DFT results

tetragonal ordered Cd₀.₅Hg₀.₅S (space group P4̄m2, No. 115), ε_biax = -2.25% in the (001) plane, all other strains zero | PBEsol | avg. NN distance rNN: 2.494 Å | shortest center-to-vertex distance in the Cd coordination polyhedron: 2.489 Å | longest Cd–neighbour distance in the first coordination sphere: 2.489 Å
tetragonal BaYMn₂O₅ (space group P4/mmm, No. 123), uniaxial ε_[001] = +2.4%, ε⊥ = 0 | PBEsol (remark: not the ground state) | avg. NN distance rNN: 2.107 Å | shortest center-to-vertex distance in the Mn coordination polyhedron: 1.960 Å | longest Mn–neighbour distance in the first coordination sphere: 2.055 Å
BiSbSe₃, nanosheet, biaxially strained in plane by +2.4% | PBEsol | avg. NN distance rNN: 2.846 Å | separation of the outermost nuclei along the surface normal: 6.768 Å | shortest center-to-vertex distance in the Bi coordination polyhedron: 2.870 Å | longest Bi–neighbour distance in the first coordination sphere: 3.046 Å
tetragonal ordered Ge₀.₂₅Si₀.₇₅ (space group P4̄m2, No. 115), ε_biax = +3.6% in the (100) plane, all other strains zero | PBEsol | avg. NN distance rNN: 2.415 Å | shortest center-to-vertex distance in the Ge coordination polyhedron: 2.434 Å | longest Ge–neighbour distance in the first coordination sphere: 2.464 Å